Computed values

- tetragonal TiCaLi2O4 (I-42m, tetragonal): DD-r2SCANH excess of the least direct gap over the band gap by DD-r2SCANH 0.00 eV
- orthorhombic MgCs2H4 (Pnma, orthorhombic): DD-r2SCANH with spin-orbit coupling excess of the least direct gap over the band gap by DD-r2SCANH 0.05 eV